First-principles data

| crystal | system | functional | remark | result |
|---|---|---|---|---|
| layered-hexagonal GaN with zero layer buckling imposed | clamped to the wurtzite phase's (0001) plane at +2% biaxial strain | HSE06 on r2SCAN+rVV10 geometries | this method missed its lab check | calculated bandgap 2.95 eV |
| polar orthorhombic (Pca21) Hf0.5Zr0.5O2 with La on 3.12% of the cation sites, Sc on 3.12% of the cation sites and compensating vacancies on 1.56% of the O sites | stress-free, one quasi-random Hf15Zr15LaScO63 cell | HSE06 hybrid DFT | not checked against measurements | calculated bandgap (counting any defect levels) 4.99 eV |
| ZrO2, tetragonal, S.G. P42/nmc, cation sites 12.5% Gd and 12.5% Nb | stress-free, one quasi-random Zr24Gd4Nb4O64 cell | HSE06 hybrid DFT | not checked against measurements; 4f levels left out | calculated bandgap (counting any defect levels) 4.97 eV |
| HfO2, tetragonal, S.G. P42/nmc, cation sites 6.25% Sc and 6.25% Ta | stress-free, one quasi-random Hf28Sc2Ta2O64 cell | DFT-LDA | not checked against measurements | calculated bandgap (counting any defect levels) 3.87 eV |
| La-substituted wurtzite Al0.67Sc0.33N (4.17% cation-site substitution) | stress-free, one quasi-random Al30Sc16La2N48 cell | HSE06 on r2SCAN+rVV10 geometries | this method missed its lab check | calculated bandgap (counting any defect levels) 4.09 eV |
| rutile TiO2/ZrO2 (001) superlattice | 1 and 1 cation planes in turn, stress-free, space group Cmc21 | r2SCAN+rVV10 | not checked against measurements | calculated bandgap 3.01 eV |
| 5-layer stack of WSe2 in AbA BaB AcA CaC AcA stacking | sites lettered from the bottom, anions in capitals | HSE06 on r2SCAN+rVV10 geometries | not checked against measurements | calculated bandgap 1.62 eV |
| perovskite polymorph of BaSnO3 | (001) film at +1% biaxial strain, space group P4/mmm | G0W0@PBEsol on r2SCAN+rVV10 geometries | not checked against measurements | calculated bandgap 2.45 eV |
| polar Pca2₁ ZrO2 with cation-site fractions of 9.38% Y and 9.38% V | stress-free, one quasi-random Zr26Y3V3O64 cell | r2SCAN meta-GGA | not checked against measurements; the polar phase is strongly distorted | calculated bandgap (counting any defect levels) 2.44 eV |
| P21/c monoclinic phase of ZrO2 with Ge dopants occupying 6.25% of cation sites | clamped to the polar phase's (001) plane at 0% biaxial strain, in its own lowest orientation, one quasi-random Zr30Ge2O64 cell | DFT (PBEsol) | not checked against measurements | calculated bandgap (counting any defect levels) 3.29 eV |
| non-polar orthorhombic (Pbcn) Hf0.75Zr0.25O2 with uncompensated vacancies on 3.12% of the O sites | stress-free, one quasi-random Hf24Zr8O62 cell | r2SCAN+rVV10 | not checked against measurements | calculated bandgap (counting any defect levels) 1.25 eV |
| layered hexagonal AlN alloyed with Mg and Ta (25% and 12.5% of the cation sublattice, respectively), flat layers imposed | stress-free, one quasi-random Al30Mg12Ta6N48 cell | HSE06 on r2SCAN+rVV10 geometries | this method missed its lab check | calculated bandgap (counting any defect levels) 1.99 eV |
| vacancy-compensated Ca-doped Pca2₁ HfO2, Ca on 3.12% of cation sites and vacancies on 1.56% of O sites | (001) film at -1% biaxial strain, one quasi-random Hf31CaO63 cell | r2SCAN meta-GGA | not checked against measurements | calculated bandgap (counting any defect levels) 4.15 eV |
| monoclinic ZrO2 of space group P21/c doped with La (6.25% of cation sites) and Ga (6.25% of cation sites), compensated by vacancies on 3.12% of O sites | stress-free, one quasi-random Zr28La2Ga2O62 cell | DFT (PBEsol) | not checked against measurements | calculated bandgap (counting any defect levels) 3.70 eV |
| polar orthorhombic Hf0.5Zr0.5O2 (space group Pca2₁) | clamped to the polar phase's (001) plane at -3% biaxial strain, in its own lowest orientation, one quasi-random Hf16Zr16O64 cell | HSE06 on r2SCAN+rVV10 geometries | not checked against measurements | calculated bandgap 5.65 eV |
| polar orthorhombic (Pca21) HfO2 with Ce on 12.5% of the cation sites, with the dopants filling adjacent cation planes in turn, normal to the polar phase's a axis | stress-free, Hf28Ce4O64 cell | DFT-LDA | not checked against measurements | calculated bandgap (counting any defect levels) 2.06 eV |
| Pbcn-phase ZrO2 with Sc and Ta substituting 12.5% and 12.5% of the cations, respectively | stress-free, one quasi-random Zr24Sc4Ta4O64 cell | DFT (PBEsol) | not checked against measurements | calculated bandgap (counting any defect levels) 4.10 eV |
| tetragonal P42/nmc phase of Hf0.5Zr0.5O2 with 1.56% of the O sublattice left vacant without charge compensation | clamped to the polar phase's (111) plane at -2% biaxial strain, in its own lowest orientation, one quasi-random Hf16Zr16O63 cell | r2SCAN+rVV10 | not checked against measurements; the tetragonal cell is distorted, and is tetragonal only on average | calculated bandgap (counting any defect levels) 1.60 eV |
| antipolar orthorhombic (Pbca) Hf0.5Zr0.5O2 with Nd on 12.5% of the cation sites and compensating vacancies on 3.12% of the O sites | stress-free, one quasi-random Hf14Zr14Nd4O62 cell | r2SCAN meta-GGA | not checked against measurements; 4f levels left out | calculated bandgap (counting any defect levels) 4.18 eV |
| Lu-substituted wurtzite AlN (8.33% cation-site substitution) | (0001) film at -1% biaxial strain, one quasi-random Al44Lu4N48 cell | r2SCAN+rVV10 | the same calculation in HSE06 missed its lab check | calculated bandgap (counting any defect levels) 4.49 eV |
| cation-deficient rocksalt GaN with 12.5% Zr and 4.17% compensating vacancies on the cation sublattice | stress-free, one quasi-random Ga40Zr6N48 cell | HSE06 on r2SCAN+rVV10 geometries | this method missed its lab check | calculated bandgap (counting any defect levels) 2.90 eV |
| perovskite SrTiO3 with 1 Sr replaced by Ba in a supercell of 4 formula units | (001) film at +1% biaxial strain, space group Pmm2 | DD-PBE0 on r2SCAN+rVV10 geometries | not checked against measurements; for one orientation of the dopants | calculated bandgap 3.54 eV |
| monoclinic (P21/c) ZrO2 with La on 6.25% of the cation sites and Nb on 6.25% of the cation sites | clamped to the polar phase's (001) plane at +2% biaxial strain, in its own lowest orientation, one quasi-random Zr28La2Nb2O64 cell | DFT (PBEsol) | not checked against measurements | calculated bandgap (counting any defect levels) 3.06 eV |
| t-Hf0.5Zr0.5O2 (space group P42/nmc) co-doped with 6.25% La and 6.25% Y on cation sites plus 3.12% compensating V_O per O site | stress-free, one quasi-random Hf14Zr14La2Y2O62 cell | r2SCAN meta-GGA | not checked against measurements | calculated bandgap (counting any defect levels) 4.48 eV |
| two-layer SnSe2 with antiparallel alignment and atomic planes ordered AbC AcB from bottom to top | at -4% biaxial strain, sites lettered from the bottom, anions in capitals | rev-vdW-DF2 with spin-orbit coupling | not checked against measurements | calculated bandgap 0.23 eV |
| Sc-doped m-ZrO2 (P21/c), 6.25 cat% Sc, with 1.56% compensating O vacancies | clamped to the polar phase's (111) plane at +2% biaxial strain, in its own lowest orientation, one quasi-random Zr30Sc2O63 cell | HSE06 on r2SCAN+rVV10 geometries | not checked against measurements | calculated bandgap (counting any defect levels) 5.00 eV |
| zinc blende Al0.83Sc0.17N with La on 16.7% of the cation sites | stress-free, one quasi-random Al32Sc8La8N48 cell | HSE06 on r2SCAN+rVV10 geometries | this method missed its lab check | calculated bandgap (counting any defect levels) 3.23 eV |
| polar orthorhombic HfO2 with Ce substituting for 6.25% of the cations | (111) film at -2% biaxial strain, one quasi-random Hf30Ce2O64 cell, uniform polarization reversal with oxygen crossing the cation planes, through Pbcm | HSE06 on r2SCAN+rVV10 geometries | - | calculated bandgap (at the transition state) 4.00 eV |
| two-layer HfSe2 with antiparallel alignment and atomic planes ordered AbC AcB from bottom to top | sites lettered from the bottom, anions in capitals | HSE06 on r2SCAN+rVV10 geometries | not checked against measurements | calculated bandgap 1.22 eV |
| Pr-doped m-HfO2 (P21/c), 6.25 cat% Pr, with 1.56% compensating O vacancies | stress-free, one quasi-random Hf30Pr2O63 cell | DFT (PBEsol) | not checked against measurements; 4f levels left out | calculated bandgap (counting any defect levels) 3.52 eV |
| polar orthorhombic ZrO2 (space group Pca2₁) | (001) film at 0% biaxial strain, uniform polarization reversal through the tetragonal structure | HSE06 on r2SCAN+rVV10 geometries | - | calculated bandgap (at the transition state) 5.87 eV |
| La-doped m-Hf0.5Zr0.5O2 (P21/c), 6.25 cat% La, with 1.56% compensating O vacancies | clamped to the polar phase's (111) plane at 0% biaxial strain, in its own lowest orientation, one quasi-random Hf15Zr15La2O63 cell | r2SCAN meta-GGA | not checked against measurements; the monoclinic phase is strongly distorted | calculated bandgap (counting any defect levels) 3.97 eV |